Calculated properties

Y2Ag3Al5 (#72) by r²SCAN -> unscreened free-carrier plasma energy ħω_p 4.20 eV, minimum principal-axis bare plasma energy ħω_p,min 4.02 eV, lowest plasmon frequency 12.94 eV, solar absorptance of an opaque sample 40 %, fraction of daylight transmitted by a 10-nm-thick film 29 %, spectral extent of optical hyperbolicity 0.00 eV
Ba2CoIrGa6 (#166) by r²SCAN -> unscreened free-carrier plasma energy ħω_p 1.79 eV, minimum principal-axis bare plasma energy ħω_p,min 1.54 eV, lowest plasmon frequency 12.30 eV, solar absorptance of an opaque sample 49 %, fraction of daylight transmitted by a 10-nm-thick film 23 %, spectral extent of optical hyperbolicity 0.00 eV
VPd6Pt2 (#69) by r²SCAN -> unscreened free-carrier plasma energy ħω_p 4.71 eV, minimum principal-axis bare plasma energy ħω_p,min 4.52 eV, plasmonic quality factor −ε_1/ε_2 at 633 nm 0.79, solar absorptance of an opaque sample 25 %, fraction of daylight transmitted by a 10-nm-thick film 14 %, spectral extent of optical hyperbolicity 0.00 eV
Cu2AuSnSe4 (I-42m) by r²SCAN -> unscreened free-carrier plasma energy ħω_p 2.79 eV, lowest plasmon frequency 14.86 eV, solar absorptance of an opaque sample 68 %, fraction of daylight transmitted by a 10-nm-thick film 63 %, spectral extent of optical hyperbolicity 0.00 eV, average interband dielectric loss factor ε″ over the 800–2500 nm band 8.8
Sr6Ag2Al (#69) by r²SCAN -> unscreened free-carrier plasma energy ħω_p 2.54 eV, minimum principal-axis bare plasma energy ħω_p,min 1.97 eV, lowest plasmon frequency 7.44 eV, plasmonic quality factor −ε_1/ε_2 at 633 nm 1.2, solar absorptance of an opaque sample 36 %, fraction of daylight transmitted by a 10-nm-thick film 58 %
Zr3Ir4 (#148) by r²SCAN -> unscreened free-carrier plasma energy ħω_p 2.91 eV, minimum principal-axis bare plasma energy ħω_p,min 2.76 eV, lowest plasmon frequency 13.59 eV, solar absorptance of an opaque sample 41 %, fraction of daylight transmitted by a 10-nm-thick film 21 %, spectral extent of optical hyperbolicity 0.00 eV
Ba2MgAu3Ge4 (#115) by r²SCAN -> unscreened free-carrier plasma energy ħω_p 4.07 eV, minimum principal-axis bare plasma energy ħω_p,min 2.68 eV, lowest plasmon frequency 12.04 eV, plasmonic quality factor −ε_1/ε_2 at 633 nm 0.05, solar absorptance of an opaque sample 44 %, fraction of daylight transmitted by a 10-nm-thick film 38 %
LaNiCuGe2 (#129) by r²SCAN -> unscreened free-carrier plasma energy ħω_p 4.94 eV, minimum principal-axis bare plasma energy ħω_p,min 3.85 eV, lowest plasmon frequency 15.14 eV, plasmonic quality factor −ε_1/ε_2 at 633 nm 0.09, solar absorptance of an opaque sample 45 %, fraction of daylight transmitted by a 10-nm-thick film 37 %
CaSn3 (#99) by r²SCAN -> unscreened free-carrier plasma energy ħω_p 4.14 eV, minimum principal-axis bare plasma energy ħω_p,min 3.44 eV, lowest plasmon frequency 13.09 eV, plasmonic quality factor −ε_1/ε_2 at 633 nm 1.1, solar absorptance of an opaque sample 20 %, fraction of daylight transmitted by a 10-nm-thick film 16 %
NiTeS (P3m1) by r²SCAN+rVV10 -> unscreened free-carrier plasma energy ħω_p 4.35 eV, minimum principal-axis bare plasma energy ħω_p,min 4.26 eV, lowest plasmon frequency 20.41 eV, plasmonic quality factor −ε_1/ε_2 at 633 nm 0.33, solar absorptance of an opaque sample 37 %, fraction of daylight transmitted by a 10-nm-thick film 20 %
Pd5GaP (#123) by r²SCAN -> unscreened free-carrier plasma energy ħω_p 3.14 eV, minimum principal-axis bare plasma energy ħω_p,min 2.94 eV, lowest plasmon frequency 16.16 eV, plasmonic quality factor −ε_1/ε_2 at 633 nm 0.12, solar absorptance of an opaque sample 38 %, fraction of daylight transmitted by a 10-nm-thick film 16 %
Y2RhZn (#38) by r²SCAN -> unscreened free-carrier plasma energy ħω_p 3.34 eV, minimum principal-axis bare plasma energy ħω_p,min 2.82 eV, lowest plasmon frequency 13.02 eV, plasmonic quality factor −ε_1/ε_2 at 633 nm 0.26, solar absorptance of an opaque sample 38 %, fraction of daylight transmitted by a 10-nm-thick film 30 %
beta-manganese monoboride by r²SCAN -> unscreened free-carrier plasma energy ħω_p 2.79 eV, solar absorptance of an opaque sample 42 %, fraction of daylight transmitted by a 10-nm-thick film 19 %, spectral extent of optical hyperbolicity 0.00 eV, average interband dielectric loss factor ε″ over the 800–2500 nm band 39
TaNbWRu (#216) by r²SCAN -> unscreened free-carrier plasma energy ħω_p 3.97 eV, lowest plasmon frequency 15.66 eV, plasmonic quality factor −ε_1/ε_2 at 633 nm 0.23, solar absorptance of an opaque sample 36 %, fraction of daylight transmitted by a 10-nm-thick film 12 %, average interband dielectric loss factor ε″ over the 800–2500 nm band 47
Bi2InSe4 (#166) by r²SCAN+rVV10 -> unscreened free-carrier plasma energy ħω_p 2.87 eV, lowest plasmon frequency 16.24 eV, interband absorption edge 0.49 eV, solar absorptance of an opaque sample 55 %, fraction of daylight transmitted by a 10-nm-thick film 29 %, spectral extent of optical hyperbolicity 0.00 eV
CaMgAg2Al2 (#164) by r²SCAN -> unscreened free-carrier plasma energy ħω_p 5.92 eV, minimum principal-axis bare plasma energy ħω_p,min 3.86 eV, lowest plasmon frequency 11.32 eV, plasmonic quality factor −ε_1/ε_2 at 633 nm 0.54, solar absorptance of an opaque sample 33 %, fraction of daylight transmitted by a 10-nm-thick film 26 %